BaSeS3 (space group Pnma), calculated at 300 K / r2SCAN+rVV10 / frequency below which heat is carried (50%): 34 cm-1 / frequency below which heat is carried (90%): 113 cm-1
MoO(PO4) (space group Cc), calculated at 300 K / r2SCAN+U / frequency below which heat is carried (50%): 67 cm-1 / frequency below which heat is carried (90%): 186 cm-1
orthorhombic SiS2 (space group Ibam), at 600 K / r2SCAN+rVV10 / frequency below which heat is carried (50%): 146 cm-1 / frequency below which heat is carried (90%): 327 cm-1
CuSc5Se8 (space group F-43m), calculated at 600 K / DFT (r2SCAN) / frequency below which heat is carried (50%): 34 cm-1 / frequency below which heat is carried (90%): 86 cm-1
beta-tungsten, calculated at 300 K / DFT (r2SCAN) / frequency below which heat is carried (50%): 108 cm-1 / frequency below which heat is carried (90%): 170 cm-1
europium(II) iodide (space group Pnma), calculated at 300 K / r2SCAN+rVV10 / frequency below which heat is carried (50%): 22 cm-1 / frequency below which heat is carried (90%): 71 cm-1
dicalcium plumbide (space group Pnma), calculated at 600 K / DFT (r2SCAN) / frequency below which heat is carried (50%): 28 cm-1 / frequency below which heat is carried (90%): 104 cm-1
spinel MnRh2O4, calculated at 300 K / r2SCAN+U / frequency below which heat is carried (50%): 81 cm-1 / frequency below which heat is carried (90%): 205 cm-1
CsMnF4 (space group P4/n), at 300 K / r2SCAN+U / frequency below which heat is carried (50%): 104 cm-1 / frequency below which heat is carried (90%): 562 cm-1
Al5As3Se3 (space group Pmm2), calculated at 600 K / DFT (r2SCAN) / frequency below which heat is carried (50%): 58 cm-1 / frequency below which heat is carried (90%): 128 cm-1
Ti(AsO4)F (space group C2/c), calculated at 600 K / DFT (r2SCAN) / frequency below which heat is carried (50%): 73 cm-1 / frequency below which heat is carried (90%): 333 cm-1
Mg2GaO2(BO3) (space group Pbam), calculated at 300 K / DFT (r2SCAN) / frequency below which heat is carried (50%): 107 cm-1 / frequency below which heat is carried (90%): 275 cm-1
WMoS4 (space group P-3m1), at 300 K / r2SCAN+rVV10 / frequency below which heat is carried (50%): 108 cm-1 / frequency below which heat is carried (90%): 151 cm-1
BiGaTeO6 (space group P312), at 600 K / DFT (r2SCAN) / frequency below which heat is carried (50%): 66 cm-1 / frequency below which heat is carried (90%): 333 cm-1
CuCr(PO4)2 (space group P21/m), calculated at 600 K / r2SCAN+U / frequency below which heat is carried (50%): 70 cm-1 / frequency below which heat is carried (90%): 177 cm-1
Ba2TeSe5 (space group Cm), calculated at 300 K / r2SCAN+rVV10 / frequency below which heat is carried (50%): 30 cm-1 / frequency below which heat is carried (90%): 68 cm-1